Simulation summary

Calculations on the gas-phase proton-transfer reaction CuCl + H2O2 → Cu(OOH) + HCl with collision-limit rate theory on PW6B95-D3(BJ)//ωB97X-D3(BJ) (remark: the same calculation in ωB97M-V missed its lab check on rates; no saddle was found, and the real rate may be far lower) yield an upper limit to log₁₀ k at 100 °C (high-pressure limit, k in cm³ molecule⁻¹ s⁻¹) of -25.1, an upper limit to log₁₀ k at 200 °C (high-pressure limit, k in cm³ molecule⁻¹ s⁻¹) of -21.6, an upper limit to log₁₀ k at 300 °C (high-pressure limit, k in cm³ molecule⁻¹ s⁻¹) of -19.4 and an upper limit to log₁₀ k at 400 °C (high-pressure limit, k in cm³ molecule⁻¹ s⁻¹) of -17.7.

Calculations on the gas-phase ligand exchange NbF5 + TiCl4 → NbClF4 + TiCl3F with collision-limit rate theory on CCSD(T)//ωB97X-D3(BJ) (remark: not checked against measurements; no saddle was found, and the real rate may be far lower; one step's saddle wasn't found in DFT) yield an upper limit to log₁₀ k at 100 °C (high-pressure limit, k in cm³ molecule⁻¹ s⁻¹) of -10.3, an upper limit to log₁₀ k at 200 °C (high-pressure limit, k in cm³ molecule⁻¹ s⁻¹) of -10.0, an upper limit to log₁₀ k at 300 °C (high-pressure limit, k in cm³ molecule⁻¹ s⁻¹) of -9.8 and an upper limit to log₁₀ k at 400 °C (high-pressure limit, k in cm³ molecule⁻¹ s⁻¹) of -9.7.

With collision-limit rate theory on PBE0-D3(BJ)//ωB97X-D3(BJ), we obtain for the gas-phase proton-transfer reaction ZnCl2 + H2O2 → Zn(OOH)Cl + HCl (remark: the same calculation in ωB97M-V missed its lab check on rates; no saddle was found, and the real rate may be far lower) an upper limit to log₁₀ k at 100 °C (high-pressure limit, k in cm³ molecule⁻¹ s⁻¹) of -21.9, an upper limit to log₁₀ k at 200 °C (high-pressure limit, k in cm³ molecule⁻¹ s⁻¹) of -19.0, an upper limit to log₁₀ k at 300 °C (high-pressure limit, k in cm³ molecule⁻¹ s⁻¹) of -17.2 and an upper limit to log₁₀ k at 400 °C (high-pressure limit, k in cm³ molecule⁻¹ s⁻¹) of -15.9.

With collision-limit rate theory on ωB97M-V//ωB97X-D3(BJ), we obtain for the gas-phase reaction Al(CH3CH(CH3)O)(CH3)2 + B(OH)(OSiH3)2 → Al(OB(OSiH3)2)(CH3)2 + CH3CH(CH3)OH (second reactant: a molecular model of boron's hydroxyl; surface modeled: silica) (remark: not checked against measurements; no saddle was found, and the real rate may be far lower; the pair has a much lower bound form, so the molecule may stay on the site instead; the new group bends back onto the metal, which a surface may not allow) an upper limit to log₁₀ k at 100 °C (high-pressure limit, k in cm³ molecule⁻¹ s⁻¹) of -9.6, an upper limit to log₁₀ k at 200 °C (high-pressure limit, k in cm³ molecule⁻¹ s⁻¹) of -9.6, an upper limit to log₁₀ k at 300 °C (high-pressure limit, k in cm³ molecule⁻¹ s⁻¹) of -9.6 and an upper limit to log₁₀ k at 400 °C (high-pressure limit, k in cm³ molecule⁻¹ s⁻¹) of -9.6.

Calculations on the gas-phase proton-transfer reaction AlCl3 + CH3OH → Al(CH3O)Cl2 + HCl with collision-limit rate theory on CCSD(T)//ωB97X-D3(BJ) (remark: the same calculation in ωB97M-V missed its lab check on rates; no saddle was found, and the real rate may be far lower; the pair may be trapped as a complex) yield an upper limit to log₁₀ k at 100 °C (high-pressure limit, k in cm³ molecule⁻¹ s⁻¹) of -11.4, an upper limit to log₁₀ k at 200 °C (high-pressure limit, k in cm³ molecule⁻¹ s⁻¹) of -11.0, an upper limit to log₁₀ k at 300 °C (high-pressure limit, k in cm³ molecule⁻¹ s⁻¹) of -10.7 and an upper limit to log₁₀ k at 400 °C (high-pressure limit, k in cm³ molecule⁻¹ s⁻¹) of -10.5.

With collision-limit rate theory on PBE0-D3(BJ)//ωB97X-D3(BJ), we obtain for the gas-phase reaction Ni(tmeda)Cl2 + AlH(CH3)2 → NiH(tmeda)Cl + Al(CH3)2Cl (tmeda: tetramethylethylenediamine) (remark: not checked against measurements; no saddle was found, and the real rate may be far lower; a ground state's spin is unsure) an upper limit to log₁₀ k at 100 °C (high-pressure limit, k in cm³ molecule⁻¹ s⁻¹) of -9.6, an upper limit to log₁₀ k at 200 °C (high-pressure limit, k in cm³ molecule⁻¹ s⁻¹) of -9.5, an upper limit to log₁₀ k at 300 °C (high-pressure limit, k in cm³ molecule⁻¹ s⁻¹) of -9.5 and an upper limit to log₁₀ k at 400 °C (high-pressure limit, k in cm³ molecule⁻¹ s⁻¹) of -9.4.

Calculations on the gas-phase reaction HfCpCl3 + Si(O)(OSiH3)2 → Hf(OSi(OSiH3)2(cyclo[CHCHCHCHCH]))Cl3 (second reactant: a molecular model of a silanone, which is an Si=O; surface modeled: silica) with collision theory for hard spheres 5 Å across (remark: not checked against measurements; no saddle was found, and the real rate may be far lower) yield an upper limit to log₁₀ k at 100 °C (high-pressure limit, k in cm³ molecule⁻¹ s⁻¹) of -9.7, an upper limit to log₁₀ k at 200 °C (high-pressure limit, k in cm³ molecule⁻¹ s⁻¹) of -9.6, an upper limit to log₁₀ k at 300 °C (high-pressure limit, k in cm³ molecule⁻¹ s⁻¹) of -9.6 and an upper limit to log₁₀ k at 400 °C (high-pressure limit, k in cm³ molecule⁻¹ s⁻¹) of -9.5.

Calculations on the vapor-phase conversion of MoF5 and Al(CH3)3 into Mo(CH3)F4 and Al(CH3)2F by exchange of ligands with collision theory for hard spheres 5 Å across (remark: not checked against measurements; no saddle was found, and the real rate may be far lower) yield an upper limit to log₁₀ k at 100 °C (high-pressure limit, k in cm³ molecule⁻¹ s⁻¹) of -9.5, an upper limit to log₁₀ k at 200 °C (high-pressure limit, k in cm³ molecule⁻¹ s⁻¹) of -9.5, an upper limit to log₁₀ k at 300 °C (high-pressure limit, k in cm³ molecule⁻¹ s⁻¹) of -9.4 and an upper limit to log₁₀ k at 400 °C (high-pressure limit, k in cm³ molecule⁻¹ s⁻¹) of -9.4.

With collision-limit rate theory on PBE0-D3(BJ)//ωB97X-D3(BJ), we obtain for the gas-phase proton-transfer reaction IrCl3 + CH3OH → Ir(CH3O)Cl2 + HCl (remark: the same calculation in ωB97M-V missed its lab check on rates; no saddle was found, and the real rate may be far lower; a ground state's spin is unsure; needs a change of spin, so may be far slower; the pair may be trapped as a complex; a second search found a slower path, over a saddle; strong spin-orbit coupling is left out) a singlet-channel upper bound on log₁₀[k∞(100 °C)/(cm³ molecule⁻¹ s⁻¹)] of -14.6, a singlet-channel upper bound on log₁₀[k∞(200 °C)/(cm³ molecule⁻¹ s⁻¹)] of -13.8, a singlet-channel upper bound on log₁₀[k∞(300 °C)/(cm³ molecule⁻¹ s⁻¹)] of -13.3 and a singlet-channel upper bound on log₁₀[k∞(400 °C)/(cm³ molecule⁻¹ s⁻¹)] of -12.9.

Calculations on the vapor-phase conversion of MoO2F2 and Al(CH3)2Cl into MoO2ClF and Al(CH3)2F by exchange of ligands with collision-limit rate theory on PW6B95-D3(BJ)//ωB97X-D3(BJ) (remark: not checked against measurements; no saddle was found, and the real rate may be far lower) yield an upper limit to log₁₀ k at 100 °C (high-pressure limit, k in cm³ molecule⁻¹ s⁻¹) of -9.5, an upper limit to log₁₀ k at 200 °C (high-pressure limit, k in cm³ molecule⁻¹ s⁻¹) of -9.5, an upper limit to log₁₀ k at 300 °C (high-pressure limit, k in cm³ molecule⁻¹ s⁻¹) of -9.5 and an upper limit to log₁₀ k at 400 °C (high-pressure limit, k in cm³ molecule⁻¹ s⁻¹) of -9.4.

With collision theory for hard spheres 5 Å across, we obtain for the vapor-phase conversion of In(CH3)3 and AlH(CH3)2 into InH(CH3)2 and Al(CH3)3 by exchange of ligands (remark: not checked against measurements; no saddle was found, and the real rate may be far lower; one step's saddle wasn't found in DFT) an upper limit to log₁₀ k at 100 °C (high-pressure limit, k in cm³ molecule⁻¹ s⁻¹) of -9.5, an upper limit to log₁₀ k at 200 °C (high-pressure limit, k in cm³ molecule⁻¹ s⁻¹) of -9.4, an upper limit to log₁₀ k at 300 °C (high-pressure limit, k in cm³ molecule⁻¹ s⁻¹) of -9.4 and an upper limit to log₁₀ k at 400 °C (high-pressure limit, k in cm³ molecule⁻¹ s⁻¹) of -9.4.

With collision-limit rate theory on PBE0-D3(BJ)//ωB97X-D3(BJ), we obtain for the vapor-phase conversion of ZrF4 and Zn(C2H5)2 into Zr(C2H5)F3 and Zn(C2H5)F by exchange of ligands (remark: not checked against measurements; no saddle was found, and the real rate may be far lower) an upper limit to log₁₀ k at 100 °C (high-pressure limit, k in cm³ molecule⁻¹ s⁻¹) of -22.4, an upper limit to log₁₀ k at 200 °C (high-pressure limit, k in cm³ molecule⁻¹ s⁻¹) of -19.4, an upper limit to log₁₀ k at 300 °C (high-pressure limit, k in cm³ molecule⁻¹ s⁻¹) of -17.5 and an upper limit to log₁₀ k at 400 °C (high-pressure limit, k in cm³ molecule⁻¹ s⁻¹) of -16.1.

With collision-limit rate theory on CCSD(T)//ωB97X-D3(BJ), we obtain for the gas-phase proton-transfer reaction ScBr3 + CH3OH → Sc(CH3O)Br2 + HBr (remark: the same calculation in ωB97M-V missed its lab check on rates; no saddle was found, and the real rate may be far lower; the pair may be trapped as a complex) an upper limit to log₁₀ k at 100 °C (high-pressure limit, k in cm³ molecule⁻¹ s⁻¹) of -10.5, an upper limit to log₁₀ k at 200 °C (high-pressure limit, k in cm³ molecule⁻¹ s⁻¹) of -10.3, an upper limit to log₁₀ k at 300 °C (high-pressure limit, k in cm³ molecule⁻¹ s⁻¹) of -10.1 and an upper limit to log₁₀ k at 400 °C (high-pressure limit, k in cm³ molecule⁻¹ s⁻¹) of -10.0.

With collision-limit rate theory on r2SCAN-D4//ωB97X-D3(BJ), we obtain for the vapor-phase conversion of TaF5 and BH3 into TaHF4 and BH2F by exchange of ligands (remark: not checked against measurements; no saddle was found, and the real rate may be far lower) an upper limit to log₁₀ k at 100 °C (high-pressure limit, k in cm³ molecule⁻¹ s⁻¹) of -12.2, an upper limit to log₁₀ k at 200 °C (high-pressure limit, k in cm³ molecule⁻¹ s⁻¹) of -11.3, an upper limit to log₁₀ k at 300 °C (high-pressure limit, k in cm³ molecule⁻¹ s⁻¹) of -10.7 and an upper limit to log₁₀ k at 400 °C (high-pressure limit, k in cm³ molecule⁻¹ s⁻¹) of -10.3.

Calculations on the vapor-phase conversion of MoOF4 and Al(CH3)2Cl into MoOClF3 and Al(CH3)2F by exchange of ligands with collision-limit rate theory on PBE0-D3(BJ)//ωB97X-D3(BJ) (remark: not checked against measurements; no saddle was found, and the real rate may be far lower) yield an upper limit to log₁₀ k at 100 °C (high-pressure limit, k in cm³ molecule⁻¹ s⁻¹) of -9.6, an upper limit to log₁₀ k at 200 °C (high-pressure limit, k in cm³ molecule⁻¹ s⁻¹) of -9.5, an upper limit to log₁₀ k at 300 °C (high-pressure limit, k in cm³ molecule⁻¹ s⁻¹) of -9.5 and an upper limit to log₁₀ k at 400 °C (high-pressure limit, k in cm³ molecule⁻¹ s⁻¹) of -9.5.

With collision theory for hard spheres 5 Å across, we obtain for the insertion RuCl2(CO)3(g) + SiH2(g) → Ru(SiH2Cl)Cl(CO)3(g) (remark: not checked against measurements; no saddle was found, and the real rate may be far lower; may be far slower at low pressure) an upper limit to log₁₀ k at 100 °C (high-pressure limit, k in cm³ molecule⁻¹ s⁻¹) of -9.4, an upper limit to log₁₀ k at 200 °C (high-pressure limit, k in cm³ molecule⁻¹ s⁻¹) of -9.3, an upper limit to log₁₀ k at 300 °C (high-pressure limit, k in cm³ molecule⁻¹ s⁻¹) of -9.3 and an upper limit to log₁₀ k at 400 °C (high-pressure limit, k in cm³ molecule⁻¹ s⁻¹) of -9.2.

Calculations on the gas-phase protolysis CuCl + HN(CH3)2 → Cu(N(CH3)2) + HCl with collision-limit rate theory on ωB97M-V//ωB97X-D3(BJ) (remark: this method missed its lab check on rates; no saddle was found, and the real rate may be far lower; the pair may be trapped as a complex) yield an upper limit to log₁₀ k at 100 °C (high-pressure limit, k in cm³ molecule⁻¹ s⁻¹) of -30.9, an upper limit to log₁₀ k at 200 °C (high-pressure limit, k in cm³ molecule⁻¹ s⁻¹) of -26.3, an upper limit to log₁₀ k at 300 °C (high-pressure limit, k in cm³ molecule⁻¹ s⁻¹) of -23.3 and an upper limit to log₁₀ k at 400 °C (high-pressure limit, k in cm³ molecule⁻¹ s⁻¹) of -21.2.

Calculations on the vapor-phase conversion of MoO2F2 and Al(CH3)3 into MoO2(CH3)F and Al(CH3)2F by exchange of ligands with collision theory for hard spheres 5 Å across (remark: not checked against measurements; no saddle was found, and the real rate may be far lower) yield an upper limit to log₁₀ k at 100 °C (high-pressure limit, k in cm³ molecule⁻¹ s⁻¹) of -9.5, an upper limit to log₁₀ k at 200 °C (high-pressure limit, k in cm³ molecule⁻¹ s⁻¹) of -9.5, an upper limit to log₁₀ k at 300 °C (high-pressure limit, k in cm³ molecule⁻¹ s⁻¹) of -9.4 and an upper limit to log₁₀ k at 400 °C (high-pressure limit, k in cm³ molecule⁻¹ s⁻¹) of -9.4.

With collision theory for hard spheres 5 Å across, we obtain for the gas-phase oxidative addition Ru(chd)(CO)2 + HI → RuH(chd)I(CO)2 (chd: 1,3-cyclohexadiene) (remark: not checked against measurements; no saddle was found, and the real rate may be far lower; may be far slower at low pressure) an upper limit to log₁₀ k at 100 °C (high-pressure limit, k in cm³ molecule⁻¹ s⁻¹) of -9.6, an upper limit to log₁₀ k at 200 °C (high-pressure limit, k in cm³ molecule⁻¹ s⁻¹) of -9.6, an upper limit to log₁₀ k at 300 °C (high-pressure limit, k in cm³ molecule⁻¹ s⁻¹) of -9.5 and an upper limit to log₁₀ k at 400 °C (high-pressure limit, k in cm³ molecule⁻¹ s⁻¹) of -9.5.

With collision theory for hard spheres 5 Å across, we obtain for the gas-phase reaction Al(CH3CH(CH3)O)(CH3)2 + HOSiH2OSiH2OH → Al(OSiH2OSiH2OH)(CH3)2 + CH3CH(CH3)OH (second reactant: a molecular model of a pair of neighbouring silanols; surface modeled: silica) (remark: not checked against measurements; no saddle was found, and the real rate may be far lower; a proton relay through the neighboring OH wasn't searched, and can be far lower) an upper limit to log₁₀ k at 100 °C (high-pressure limit, k in cm³ molecule⁻¹ s⁻¹) of -9.5, an upper limit to log₁₀ k at 200 °C (high-pressure limit, k in cm³ molecule⁻¹ s⁻¹) of -9.5, an upper limit to log₁₀ k at 300 °C (high-pressure limit, k in cm³ molecule⁻¹ s⁻¹) of -9.4 and an upper limit to log₁₀ k at 400 °C (high-pressure limit, k in cm³ molecule⁻¹ s⁻¹) of -9.4.

Calculations on the formation of RhH2(SiH3)(CO)3 from RhH(CO)3 and SiH4 by gas-phase oxidative addition with collision-limit rate theory on PW6B95-D3(BJ)//ωB97X-D3(BJ) (remark: the same calculation in ωB97M-V missed its lab check on rates; no saddle was found, and the real rate may be far lower; may be far slower at low pressure) yield an upper limit to log₁₀ k at 100 °C (high-pressure limit, k in cm³ molecule⁻¹ s⁻¹) of -9.4, an upper limit to log₁₀ k at 200 °C (high-pressure limit, k in cm³ molecule⁻¹ s⁻¹) of -9.6, an upper limit to log₁₀ k at 300 °C (high-pressure limit, k in cm³ molecule⁻¹ s⁻¹) of -10.0 and an upper limit to log₁₀ k at 400 °C (high-pressure limit, k in cm³ molecule⁻¹ s⁻¹) of -10.4.

Calculations on the gas-phase oxidative addition Ir(EtCp)(CO) + H2 → IrH2(EtCp)(CO) with collision theory for hard spheres 5 Å across (remark: not checked against measurements; no saddle was found, and the real rate may be far lower; needs a change of spin, so may be far slower; may be far slower at low pressure) yield a singlet-channel upper bound on log₁₀[k∞(100 °C)/(cm³ molecule⁻¹ s⁻¹)] of -8.8, a singlet-channel upper bound on log₁₀[k∞(200 °C)/(cm³ molecule⁻¹ s⁻¹)] of -8.8, a singlet-channel upper bound on log₁₀[k∞(300 °C)/(cm³ molecule⁻¹ s⁻¹)] of -8.7 and a singlet-channel upper bound on log₁₀[k∞(400 °C)/(cm³ molecule⁻¹ s⁻¹)] of -8.7.

Calculations on the vapor-phase conversion of Al(CH3)2Cl and AlH3 into AlH(CH3)2 and AlH2Cl by exchange of ligands with collision-limit rate theory on PBE0-D3(BJ)//ωB97X-D3(BJ) (remark: not checked against measurements; no saddle was found, and the real rate may be far lower; the pair may be trapped as a complex) yield an upper limit to log₁₀ k at 100 °C (high-pressure limit, k in cm³ molecule⁻¹ s⁻¹) of -10.1, an upper limit to log₁₀ k at 200 °C (high-pressure limit, k in cm³ molecule⁻¹ s⁻¹) of -9.8, an upper limit to log₁₀ k at 300 °C (high-pressure limit, k in cm³ molecule⁻¹ s⁻¹) of -9.7 and an upper limit to log₁₀ k at 400 °C (high-pressure limit, k in cm³ molecule⁻¹ s⁻¹) of -9.5.

With collision-limit rate theory on PW6B95-D3(BJ)//ωB97X-D3(BJ), we obtain for the gas-phase reaction Al(CH3CH(CH3)O)(CH3)2 + Si(NH2)(OSiH3)3 → Al(NHSi(OSiH3)3)(CH3)2 + CH3CH(CH3)OH (second reactant: a molecular model of an amino group on oxide; surface modeled: silicon oxynitride) (remark: not checked against measurements; no saddle was found, and the real rate may be far lower; the pair has a much lower bound form, so the molecule may stay on the site instead; the new group bends back onto the metal, which a surface may not allow) an upper limit to log₁₀ k at 100 °C (high-pressure limit, k in cm³ molecule⁻¹ s⁻¹) of -14.9, an upper limit to log₁₀ k at 200 °C (high-pressure limit, k in cm³ molecule⁻¹ s⁻¹) of -14.1, an upper limit to log₁₀ k at 300 °C (high-pressure limit, k in cm³ molecule⁻¹ s⁻¹) of -13.6 and an upper limit to log₁₀ k at 400 °C (high-pressure limit, k in cm³ molecule⁻¹ s⁻¹) of -13.2.

With collision theory for hard spheres 5 Å across, we obtain for the gas-phase ligand exchange MoCl4 + Al(CH3)3 → Mo(CH3)Cl3 + Al(CH3)2Cl (remark: not checked against measurements; no saddle was found, and the real rate may be far lower; one step's saddle wasn't found in DFT) an upper limit to log₁₀ k at 100 °C (high-pressure limit, k in cm³ molecule⁻¹ s⁻¹) of -9.5, an upper limit to log₁₀ k at 200 °C (high-pressure limit, k in cm³ molecule⁻¹ s⁻¹) of -9.5, an upper limit to log₁₀ k at 300 °C (high-pressure limit, k in cm³ molecule⁻¹ s⁻¹) of -9.4 and an upper limit to log₁₀ k at 400 °C (high-pressure limit, k in cm³ molecule⁻¹ s⁻¹) of -9.4.

Calculations on the gas-phase protolysis Co(tmeda)Cl2 + N2H4 → Co(NH2NH)(tmeda)Cl + HCl (tmeda: tetramethylethylenediamine) with collision-limit rate theory on r2SCAN-D4//ωB97X-D3(BJ) (remark: the same calculation in ωB97M-V missed its lab check on rates; no saddle was found, and the real rate may be far lower) yield an upper limit to log₁₀ k at 100 °C (high-pressure limit, k in cm³ molecule⁻¹ s⁻¹) of -25.9, an upper limit to log₁₀ k at 200 °C (high-pressure limit, k in cm³ molecule⁻¹ s⁻¹) of -22.5, an upper limit to log₁₀ k at 300 °C (high-pressure limit, k in cm³ molecule⁻¹ s⁻¹) of -20.3 and an upper limit to log₁₀ k at 400 °C (high-pressure limit, k in cm³ molecule⁻¹ s⁻¹) of -18.7.

Calculations on the protonolysis reaction PtCl2(CO)2 + HN(CH3)2 → Pt(N(CH3)2)Cl(CO)2 + HCl in the gas phase with collision-limit rate theory on CCSD(T)//ωB97X-D3(BJ) (remark: the same calculation in ωB97M-V missed its lab check on rates; no saddle was found, and the real rate may be far lower) yield an upper limit to log₁₀ k at 100 °C (high-pressure limit, k in cm³ molecule⁻¹ s⁻¹) of -20.8, an upper limit to log₁₀ k at 200 °C (high-pressure limit, k in cm³ molecule⁻¹ s⁻¹) of -18.7, an upper limit to log₁₀ k at 300 °C (high-pressure limit, k in cm³ molecule⁻¹ s⁻¹) of -17.2 and an upper limit to log₁₀ k at 400 °C (high-pressure limit, k in cm³ molecule⁻¹ s⁻¹) of -16.2.

With collision-limit rate theory on ωB97M-V//ωB97X-D3(BJ), we obtain for the vapor-phase conversion of Ti(CH3)Cl3 and BH3 into TiH(CH3)Cl2 and BH2Cl by exchange of ligands (remark: not checked against measurements; no saddle was found, and the real rate may be far lower; the pair may be trapped as a complex) an upper limit to log₁₀ k at 100 °C (high-pressure limit, k in cm³ molecule⁻¹ s⁻¹) of -19.5, an upper limit to log₁₀ k at 200 °C (high-pressure limit, k in cm³ molecule⁻¹ s⁻¹) of -17.0, an upper limit to log₁₀ k at 300 °C (high-pressure limit, k in cm³ molecule⁻¹ s⁻¹) of -15.4 and an upper limit to log₁₀ k at 400 °C (high-pressure limit, k in cm³ molecule⁻¹ s⁻¹) of -14.2.

With collision-limit rate theory on PW6B95-D3(BJ)//ωB97X-D3(BJ), we obtain for the gas-phase protolysis Cu(acac)2 + CH3OH → Cu(CH3O)(acac) + Hacac (Hacac: acetylacetone (enol), acac: acetylacetonate) (remark: the same calculation in ωB97M-V missed its lab check on rates; no saddle was found, and the real rate may be far lower) an upper limit to log₁₀ k at 100 °C (high-pressure limit, k in cm³ molecule⁻¹ s⁻¹) of -21.6, an upper limit to log₁₀ k at 200 °C (high-pressure limit, k in cm³ molecule⁻¹ s⁻¹) of -18.5, an upper limit to log₁₀ k at 300 °C (high-pressure limit, k in cm³ molecule⁻¹ s⁻¹) of -16.5 and an upper limit to log₁₀ k at 400 °C (high-pressure limit, k in cm³ molecule⁻¹ s⁻¹) of -15.1.

With collision theory for hard spheres 5 Å across, we obtain for the gas-phase ligand exchange TaBr5 + AlH(CH3)2 → TaHBr4 + Al(CH3)2Br (remark: not checked against measurements; no saddle was found, and the real rate may be far lower) an upper limit to log₁₀ k at 100 °C (high-pressure limit, k in cm³ molecule⁻¹ s⁻¹) of -9.5, an upper limit to log₁₀ k at 200 °C (high-pressure limit, k in cm³ molecule⁻¹ s⁻¹) of -9.5, an upper limit to log₁₀ k at 300 °C (high-pressure limit, k in cm³ molecule⁻¹ s⁻¹) of -9.4 and an upper limit to log₁₀ k at 400 °C (high-pressure limit, k in cm³ molecule⁻¹ s⁻¹) of -9.4.

With collision theory for hard spheres 5 Å across, we obtain for the gas-phase oxidative addition Ru(CO)3 + HI → RuHI(CO)3 (remark: not checked against measurements; no saddle was found, and the real rate may be far lower; may be far slower at low pressure) an upper limit to log₁₀ k at 100 °C (high-pressure limit, k in cm³ molecule⁻¹ s⁻¹) of -9.6, an upper limit to log₁₀ k at 200 °C (high-pressure limit, k in cm³ molecule⁻¹ s⁻¹) of -9.5, an upper limit to log₁₀ k at 300 °C (high-pressure limit, k in cm³ molecule⁻¹ s⁻¹) of -9.5 and an upper limit to log₁₀ k at 400 °C (high-pressure limit, k in cm³ molecule⁻¹ s⁻¹) of -9.5.

Calculations on the vapor-phase conversion of RhCl3 and AlH3 into RhHCl2 and AlH2Cl by exchange of ligands with collision theory for hard spheres 5 Å across (remark: not checked against measurements; no saddle was found, and the real rate may be far lower; needs a change of spin, so may be far slower; the pair may be trapped as a complex) yield a singlet-channel upper bound on log₁₀[k∞(100 °C)/(cm³ molecule⁻¹ s⁻¹)] of -9.4, a singlet-channel upper bound on log₁₀[k∞(200 °C)/(cm³ molecule⁻¹ s⁻¹)] of -9.3, a singlet-channel upper bound on log₁₀[k∞(300 °C)/(cm³ molecule⁻¹ s⁻¹)] of -9.3 and a singlet-channel upper bound on log₁₀[k∞(400 °C)/(cm³ molecule⁻¹ s⁻¹)] of -9.2.